DFT results

When Y2Rh3Ga5 (Ibam, #72) is calculated with r2SCAN, the r2SCAN λ⟨ω²⟩ with spin-orbit correction where applied is 91 meV² and the r2SCAN logarithmically averaged phonon energy ħω_log, with the spin-orbit coupling correction if any is 14.0 meV.
We ran r2SCAN on Ti2Si (I4/mcm, #140) and found that its r2SCAN λ⟨ω²⟩ with spin-orbit correction where applied is 189 meV² and its r2SCAN logarithmically averaged phonon energy ħω_log, with the spin-orbit coupling correction if any is 25.6 meV.